First-principles data

| formula | space group | system | theory | calculated band gap [eV] |
|---|---|---|---|---|
| ordered MoS0.5Se1.5 | P3m1 | - | r2SCAN+D3(BJ) | 0.85 |
| ordered Ge0.5Sn0.5O2 | P-4m2 | at the lattice parameters of HfSnO4 | HSE06@PBE | 1.13 |